First-principles data

We ran ωB97M-V without VV10//ωB97X-D3(BJ) on gaseous Hf(NH2)2(NMe2) (name: diamido(dimethylamido)hafnium) (remark: not checked against measurements) and found that its mean static electronic polarizability is 16.4 Å³.
When thermal ALD of Al3Ti on Al-terminated Al3Ti(110) from TiF4, then AlH3(N(CH3)3) (doses: 10 Pa for 2 s then 100 Pa for 10 s, with 5 s purges) is calculated with a mean-field microkinetic model on optB88-vdW//rev-vdW-DF2 (worse than guessing on published processes) (remark: this model missed its lab check; some by-products' volatility is assumed; saturation is unsure, as dense layers rebuild the surface; the cycles deposit an excess of the co-reactant's metal, with solid AlF3 favoured; the co-reactant alone keeps depositing its own metal), the net Al growth per cycle (100 °C) is 220000 atoms/nm² and the net Ti growth per cycle (100 °C) is 0.044 atoms/nm².
We ran HSE06 on r²SCAN geometries on an In atom (bonded to 5 O at 2.05 to 2.30 Å) in In2O3 (amorphous) (defect-free quenched configuration #2) (remark: such values missed their lab check, which had only other elements; a learned potential made the glass) and found that its quadrupole coupling C_Q of ¹¹⁵In is -127 MHz.
When scission of Si3H8* into SiH3SiHSiH3* and H* on the (100) face of the δ phase of Ni2Si terminated by Ni (axes b < a < c) is calculated with rev-vdW-DF2 (remark: this method missed its lab check; an adsorbate has partly split; the barrier may be too low, as DFT didn't follow the whole path; it probably has a faster way to split), the activation barrier from the adsorbed reactant is 0.49 eV.